Calculated properties

With DFT-HSE06, we obtain for orthorhombic Cs2Hg3Te4 (space group #62) a calculated smallest direct gap of 1.43 eV. With DFT-HSE06, we obtain for trigonal Sn2B2O3Te2 (space group #143) a calculated smallest direct gap of 0.73 eV. With DFT-r2SCAN, we obtain for rhombohedral KSb(PO4)2 (space group #166) a calculated smallest direct gap of 3.49 eV. Calculations on orthorhombic CsPbBi (space group #20) with DFT-HSE06 yield a calculated smallest direct gap of 1.29 eV.